We ran transition-state theory on ωB97M(2)//PBE0-D3(BJ) on the gas-phase reaction InMe2(dmp) + HF → InMe2F + NMe2Pr (dmp: 3-dimethylaminopropyl) (remark: not checked against measurements; the barrier from the reactants' complex may be much higher) and found that its log10 of the pseudo-first-order rate constant in s⁻¹ at 100 Pa of co-reactant and 200 °C is -0.6, its log10 of the pseudo-first-order rate constant in s⁻¹ at 100 Pa of co-reactant and 300 °C is 0.0 and its log10 of the pseudo-first-order rate constant in s⁻¹ at 100 Pa of co-reactant and 400 °C is 0.4.
When the gas-phase reaction SnCl4 + H2S → SnCl3(SH) + HCl is calculated with transition-state theory on r²SCAN-D4//PBE0-D3(BJ) (remark: not checked against measurements; the barrier from the reactants' complex may be much higher), the log10 of the pseudo-first-order rate constant in s⁻¹ at 100 Pa of co-reactant and 200 °C is -2.7, the log10 of the pseudo-first-order rate constant in s⁻¹ at 100 Pa of co-reactant and 300 °C is -1.7 and the log10 of the pseudo-first-order rate constant in s⁻¹ at 100 Pa of co-reactant and 400 °C is -0.9.
When the gas-phase reaction Zr(OtBu)4 + H2S → Zr(OtBu)3(SH) + tBuOH is calculated with transition-state theory on PBE0-D3(BJ) (remark: not checked against measurements; the saddle lies below the separated products; the barrier from the reactants' complex may be much higher), the log10 of the pseudo-first-order rate constant in s⁻¹ at 100 Pa of co-reactant and 200 °C is 0.1, the log10 of the pseudo-first-order rate constant in s⁻¹ at 100 Pa of co-reactant and 300 °C is 0.1 and the log10 of the pseudo-first-order rate constant in s⁻¹ at 100 Pa of co-reactant and 400 °C is 0.1.
We ran transition-state theory on PBE0-D3(BJ) on the gas-phase reaction Sc(OEt)3 + NH3 → Sc(NH2)(OEt)2 + EtOH (remark: not checked against measurements; the saddle lies below the separated products; the reactants first form a complex; the barrier from the reactants' complex may be much higher) and found that its log10 of the pseudo-first-order rate constant in s⁻¹ at 100 Pa of co-reactant and 200 °C is -1.1, its log10 of the pseudo-first-order rate constant in s⁻¹ at 100 Pa of co-reactant and 300 °C is 0.3 and its log10 of the pseudo-first-order rate constant in s⁻¹ at 100 Pa of co-reactant and 400 °C is 1.3.
When the gas-phase reaction WF5 + SiH4 → WHF4 + SiH3F is calculated with transition-state theory on r²SCAN-D4//PBE0-D3(BJ) (remark: not checked against measurements), the log10 of the pseudo-first-order rate constant in s⁻¹ at 100 Pa of co-reactant and 200 °C is -1.2, the log10 of the pseudo-first-order rate constant in s⁻¹ at 100 Pa of co-reactant and 300 °C is -0.6 and the log10 of the pseudo-first-order rate constant in s⁻¹ at 100 Pa of co-reactant and 400 °C is -0.2.
When the gas-phase reaction Rh(EtCp)(chd) + H2 → RhH(chd) + EtCpH (chd: 1,3-cyclohexadiene) is calculated with transition-state theory on ωB97M(2)//PBE0-D3(BJ) (remark: not checked against measurements; the saddle lies below the separated products; oxidative addition wasn't searched), the log10 of the pseudo-first-order rate constant in s⁻¹ at 100 Pa of co-reactant and 200 °C is -19.3, the log10 of the pseudo-first-order rate constant in s⁻¹ at 100 Pa of co-reactant and 300 °C is -14.3 and the log10 of the pseudo-first-order rate constant in s⁻¹ at 100 Pa of co-reactant and 400 °C is -11.5.
When the gas-phase reaction SiH3(NiPr2) + HF → SiH3F + HNiPr2 is calculated with transition-state theory on CCSD(T)//PBE0-D3(BJ) (remark: not checked against measurements; the barrier from the reactants' complex may be much higher), the log10 of the pseudo-first-order rate constant in s⁻¹ at 100 Pa of co-reactant and 200 °C is -0.1, the log10 of the pseudo-first-order rate constant in s⁻¹ at 100 Pa of co-reactant and 300 °C is 0.2 and the log10 of the pseudo-first-order rate constant in s⁻¹ at 100 Pa of co-reactant and 400 °C is 0.5.
We ran transition-state theory on ωB97M(2)//PBE0-D3(BJ) on the gas-phase reaction SiMe(NMe2)3 + HF → SiMeF(NMe2)2 + HNMe2 (remark: not checked against measurements; the barrier from the reactants' complex may be much higher) and found that its log10 of the pseudo-first-order rate constant in s⁻¹ at 100 Pa of co-reactant and 200 °C is -0.5, its log10 of the pseudo-first-order rate constant in s⁻¹ at 100 Pa of co-reactant and 300 °C is -0.1 and its log10 of the pseudo-first-order rate constant in s⁻¹ at 100 Pa of co-reactant and 400 °C is 0.3.
We ran transition-state theory on ωB97M-V//PBE0-D3(BJ) on the gas-phase reaction SiH3(NSi2H6) + H2O → SiH2(NSi2H6)(OH) + H2 (NSi2H6: disilylamido) (remark: not checked against measurements; the barrier from the reactants' complex may be much higher) and found that its log10 of the pseudo-first-order rate constant in s⁻¹ at 100 Pa of co-reactant and 200 °C is -12.2, its log10 of the pseudo-first-order rate constant in s⁻¹ at 100 Pa of co-reactant and 300 °C is -9.6 and its log10 of the pseudo-first-order rate constant in s⁻¹ at 100 Pa of co-reactant and 400 °C is -7.8.
When the gas-phase reaction TiCp2Cl2 + NH3 → TiCpCl2(NH2) + CpH is calculated with transition-state theory on r²SCAN-D4//PBE0-D3(BJ) (remark: not checked against measurements; the barrier from the reactants' complex may be much higher), the log10 of the pseudo-first-order rate constant in s⁻¹ at 100 Pa of co-reactant and 200 °C is -6.6, the log10 of the pseudo-first-order rate constant in s⁻¹ at 100 Pa of co-reactant and 300 °C is -5.0 and the log10 of the pseudo-first-order rate constant in s⁻¹ at 100 Pa of co-reactant and 400 °C is -3.8.
When the gas-phase reaction PCl3 + HF → PFCl2 + HCl is calculated with transition-state theory on ωB97M-V//PBE0-D3(BJ) (remark: not checked against measurements; the barrier from the reactants' complex may be much higher), the log10 of the pseudo-first-order rate constant in s⁻¹ at 100 Pa of co-reactant and 200 °C is -12.1, the log10 of the pseudo-first-order rate constant in s⁻¹ at 100 Pa of co-reactant and 300 °C is -9.4 and the log10 of the pseudo-first-order rate constant in s⁻¹ at 100 Pa of co-reactant and 400 °C is -7.4.
When the gas-phase reaction VMe4 + H2O → VMe3(OH) + CH4 is calculated with transition-state theory on CCSD(T)//PBE0-D3(BJ) (remark: not checked against measurements; the barrier from the reactants' complex may be much higher), the log10 of the pseudo-first-order rate constant in s⁻¹ at 100 Pa of co-reactant and 200 °C is -0.7, the log10 of the pseudo-first-order rate constant in s⁻¹ at 100 Pa of co-reactant and 300 °C is -0.2 and the log10 of the pseudo-first-order rate constant in s⁻¹ at 100 Pa of co-reactant and 400 °C is 0.1.
We ran transition-state theory on ωB97M-V//PBE0-D3(BJ) on the gas-phase reaction GaBr3 + HF → GaFBr2 + HBr (remark: not checked against measurements; the saddle lies below the separated products; the barrier from the reactants' complex may be much higher) and found that its log10 of the pseudo-first-order rate constant in s⁻¹ at 100 Pa of co-reactant and 200 °C is 0.7, its log10 of the pseudo-first-order rate constant in s⁻¹ at 100 Pa of co-reactant and 300 °C is 1.2 and its log10 of the pseudo-first-order rate constant in s⁻¹ at 100 Pa of co-reactant and 400 °C is 1.5.
When the gas-phase reaction Ru(EtCp)Me(CO)2 + H2 → RuHMe(CO)2 + EtCpH is calculated with transition-state theory on CCSD(T)//PBE0-D3(BJ) (remark: not checked against measurements; the saddle lies below the separated products; oxidative addition wasn't searched), the log10 of the pseudo-first-order rate constant in s⁻¹ at 100 Pa of co-reactant and 200 °C is -22.6, the log10 of the pseudo-first-order rate constant in s⁻¹ at 100 Pa of co-reactant and 300 °C is -17.9 and the log10 of the pseudo-first-order rate constant in s⁻¹ at 100 Pa of co-reactant and 400 °C is -14.6.
When the gas-phase reaction FeCp2 + NH3 → FeCp(NH2) + CpH is calculated with transition-state theory on PBE0-D3(BJ) (remark: not checked against measurements; the products need a change of spin; the barrier from the reactants' complex may be much higher), the log10 of the pseudo-first-order rate constant in s⁻¹ at 100 Pa of co-reactant and 200 °C is -19.3, the log10 of the pseudo-first-order rate constant in s⁻¹ at 100 Pa of co-reactant and 300 °C is -15.2 and the log10 of the pseudo-first-order rate constant in s⁻¹ at 100 Pa of co-reactant and 400 °C is -12.3.
We ran transition-state theory on r²SCAN-D4//PBE0-D3(BJ) on the gas-phase reaction HfCp(NMe2)3 + NH3 → Hf(NH2)(NMe2)3 + CpH (remark: not checked against measurements; the barrier from the reactants' complex may be much higher) and found that its log10 of the pseudo-first-order rate constant in s⁻¹ at 100 Pa of co-reactant and 200 °C is -9.1, its log10 of the pseudo-first-order rate constant in s⁻¹ at 100 Pa of co-reactant and 300 °C is -7.1 and its log10 of the pseudo-first-order rate constant in s⁻¹ at 100 Pa of co-reactant and 400 °C is -5.7.
When the gas-phase reaction AsH3 + NH3 → AsH2(NH2) + H2 is calculated with transition-state theory on ωB97M(2)//PBE0-D3(BJ) (remark: not checked against measurements; the barrier from the reactants' complex may be much higher), the log10 of the pseudo-first-order rate constant in s⁻¹ at 100 Pa of co-reactant and 200 °C is -24.6, the log10 of the pseudo-first-order rate constant in s⁻¹ at 100 Pa of co-reactant and 300 °C is -19.7 and the log10 of the pseudo-first-order rate constant in s⁻¹ at 100 Pa of co-reactant and 400 °C is -16.2.
When the gas-phase reaction SiHMe3 + NH3 → SiMe3(NH2) + H2 is calculated with transition-state theory on r²SCAN-D4//PBE0-D3(BJ) (remark: not checked against measurements; the barrier from the reactants' complex may be much higher), the log10 of the pseudo-first-order rate constant in s⁻¹ at 100 Pa of co-reactant and 200 °C is -15.4, the log10 of the pseudo-first-order rate constant in s⁻¹ at 100 Pa of co-reactant and 300 °C is -12.2 and the log10 of the pseudo-first-order rate constant in s⁻¹ at 100 Pa of co-reactant and 400 °C is -9.9.
We ran transition-state theory on CCSD(T)//PBE0-D3(BJ) on the gas-phase reaction AlEt3 + H2O → AlEt2(OH) + C2H6 (remark: not checked against measurements; the reactants first form a complex; the barrier from the reactants' complex may be much higher) and found that its log10 of the pseudo-first-order rate constant in s⁻¹ at 100 Pa of co-reactant and 200 °C is 3.3, its log10 of the pseudo-first-order rate constant in s⁻¹ at 100 Pa of co-reactant and 300 °C is 3.1 and its log10 of the pseudo-first-order rate constant in s⁻¹ at 100 Pa of co-reactant and 400 °C is 3.1.
When the gas-phase reaction PH2(tBu) + NH3 → PH(tBu)(NH2) + H2 is calculated with transition-state theory on PBE0-D3(BJ) (remark: not checked against measurements; the barrier from the reactants' complex may be much higher), the log10 of the pseudo-first-order rate constant in s⁻¹ at 100 Pa of co-reactant and 200 °C is -23.7, the log10 of the pseudo-first-order rate constant in s⁻¹ at 100 Pa of co-reactant and 300 °C is -19.2 and the log10 of the pseudo-first-order rate constant in s⁻¹ at 100 Pa of co-reactant and 400 °C is -16.0.
When the gas-phase reaction ZrCp2Me2 + HF → ZrCp2MeF + CH4 is calculated with transition-state theory on r²SCAN-D4//PBE0-D3(BJ) (remark: not checked against measurements; the reactants first form a complex; the barrier from the reactants' complex may be much higher), the log10 of the pseudo-first-order rate constant in s⁻¹ at 100 Pa of co-reactant and 200 °C is 4.2, the log10 of the pseudo-first-order rate constant in s⁻¹ at 100 Pa of co-reactant and 300 °C is 3.9 and the log10 of the pseudo-first-order rate constant in s⁻¹ at 100 Pa of co-reactant and 400 °C is 3.7.
We ran transition-state theory on PBE0-D3(BJ) on the gas-phase reaction ZnBr2 + H2S → ZnBr(SH) + HBr (remark: not checked against measurements; the saddle lies below the separated products; the barrier from the reactants' complex may be much higher) and found that its log10 of the pseudo-first-order rate constant in s⁻¹ at 100 Pa of co-reactant and 200 °C is 0.5, its log10 of the pseudo-first-order rate constant in s⁻¹ at 100 Pa of co-reactant and 300 °C is 1.1 and its log10 of the pseudo-first-order rate constant in s⁻¹ at 100 Pa of co-reactant and 400 °C is 1.5.
When the gas-phase reaction SiHCl3 + H2O → SiCl3(OH) + H2 is calculated with transition-state theory on PBE0-D3(BJ) (remark: not checked against measurements; the barrier from the reactants' complex may be much higher), the log10 of the pseudo-first-order rate constant in s⁻¹ at 100 Pa of co-reactant and 200 °C is -11.9, the log10 of the pseudo-first-order rate constant in s⁻¹ at 100 Pa of co-reactant and 300 °C is -9.4 and the log10 of the pseudo-first-order rate constant in s⁻¹ at 100 Pa of co-reactant and 400 °C is -7.5.
When the gas-phase reaction B(OEt)3 + HF → BF(OEt)2 + EtOH is calculated with transition-state theory on PBE0-D3(BJ) (remark: not checked against measurements; the barrier from the reactants' complex may be much higher), the log10 of the pseudo-first-order rate constant in s⁻¹ at 100 Pa of co-reactant and 200 °C is -4.7, the log10 of the pseudo-first-order rate constant in s⁻¹ at 100 Pa of co-reactant and 300 °C is -3.4 and the log10 of the pseudo-first-order rate constant in s⁻¹ at 100 Pa of co-reactant and 400 °C is -2.5.